The recoil ejection of Br from the surface of HBr-modified Si(100) (1.7 HBr nm⁻² added to the bare p(2×2) buckled-dimer surface) (outward normal impulse on an outermost bromine atom bound to 1 surface silicon atom, 1.18 nm² simulation cell at 0 K) was studied in HSE06 on r²SCAN geometries (remark: the same calculation in r2SCAN missed its lab check on differences between elements' cohesive energies), where its energy cost of removing a neutral bromine atom with all atomic positions fixed equals 3.60 eV.